Calculated properties

tetragonal Mo5Si3 in I4/mcm, No. 140
functional: DFT-PBEsol
remark: not checked against measurements
ballistic conductance per area (across the (001) plane): 0.454 ×10¹⁵ S/m²
ballistic conductance per area (across the (100) plane): 0.503 ×10¹⁵ S/m²
ballistic conductance per area (across the (110) plane): 0.473 ×10¹⁵ S/m²
ballistic conductance per area (across the (101) plane): 0.467 ×10¹⁵ S/m²
ballistic conductance per area (across the (111) plane): 0.474 ×10¹⁵ S/m²
ballistic conductance per area (mean over all planes): 0.484 ×10¹⁵ S/m²

amorphous In-Ga oxide (In:Ga = 1:1), In atom (neighbours O at 2.09, 2.10, 2.13 and 2.29 Å; nearest metal Ga at 3.10 Å; 1.94 Å from the defect) with the most spin in its sphere at an O vacancy (charge +1; the missing O was bonded to 1 In and 2 Ga; nearest metals Ga at 1.7 Å, In at 1.9 Å, Ga at 2.5 Å, Ga at 3.3 Å and In at 3.4 Å)
functional: LAK on r²SCAN geometries
remark: a learned potential made the glass; this form is never the stable one in HSE06
net s spin on the atom (in its PAW sphere): 0.073 electrons
net p spin on the atom (in its PAW sphere): 0.090 electrons
net d spin on the atom (in its PAW sphere): 0.007 electrons

dissociative ionization of gaseous TaCl5(C2H4) by electron impact to give TaCl5 + C2H4⁺ + 2 e⁻
functional: PBE0-D3(BJ)//ωB97X-D3(BJ)
remark: not checked against measurements
thermochemical threshold energy at 0 K: 10.52 eV

TiAl in P4/mmm, randomly placed Al atoms on Ti sites, 5.9 per 100 lattice sites, or 12% of the Ti sites, atoms at rest, averaged over directions
functional: r²SCAN + Kubo-Greenwood on PBEsol geometries
remark: not checked against measurements
residual resistivity: 69.8 μΩ cm
residual resistivity per defect concentration: 12 μΩ cm per % of sites

TiO2 (rutile), (100) film strained 25% of the way to the lattice of MoO2, space group Pnnm, the ideal rutile cell's axes
functional: PBEsol on r²SCAN+rVV10 geometries
remark: not checked against measurements
mean Born effective charge of Ti along a: 6.11 e
mean Born effective charge of Ti along b: 6.25 e
mean Born effective charge of Ti along c: 7.68 e
mean Born effective charge of O along a: -3.06 e
mean Born effective charge of O along b: -3.13 e
mean Born effective charge of O along c: -3.84 e

1,2,4-triazole adsorbed on amorphous SiO2 with 2.1 OSiMe3 and 2.1 OH per nm², coverage 0.69 × 10¹⁴ cm⁻², molecular state
functional: r²SCAN+rVV10
remark: not checked against measurements; distant slab atoms move, so it may depend on the cell's size; one small patch, and a learned potential made the glass; the surface is metastable, as it has a lower form
adsorption energy (negative if bound): -0.81 eV

hydroxylated monoclinic ZrO2(-111), with 4.5 bridging OH per nm², carrying the product of O-H* + Ru(tmm)(CO)3 → O-Ru(CO)3(tmm·H)*, reaction Ru(CO)3(tmm·H)* + H2 → RuH(CO)3* + tmm·H2, 1.33 nm² cell
functional: HSE06-D3(BJ)//r²SCAN+rVV10
remark: not checked against measurements
activation barrier (from the adsorbed state): 1.20 eV
transition-state energy (relative to the separated reactants): 1.05 eV
reaction energy (from the separated reactants to the adsorbed products): -0.68 eV
reaction energy (from the separated reactants to the separated products): 0.43 eV
reaction energy (from the separated reactants to the separated products, with the surface annealed): -0.88 eV
desorption energy of the gaseous product: 1.11 eV

Cu + La system (two neutral atoms in free space), Φ = V/V_C, with V_C the bare-nucleus Coulomb repulsion, lowest electronic state found
functional: scalar-relativistic r²SCAN
remark: not checked against measurements
screening function (0.7 Å apart): 0.0215
screening function (0.8 Å apart): 0.0145
screening function (0.9 Å apart): 0.00957